Simulation summary

Task: estimate the r2SCAN+rVV10 result for tetragonal BeCd<sub>3</sub>Te<sub>4</sub> (I-42m).
Answer: bandgap pressure coefficient α<sub>P</sub> 80.5 meV/GPa, theoretical ∂E<sub>g</sub>/∂(ln V) -3.75 eV, theoretical hydrostatic deformation potential of the lowest direct gap (dE/d ln V) -3.75 eV and bulk modulus of elasticity 46.6 GPa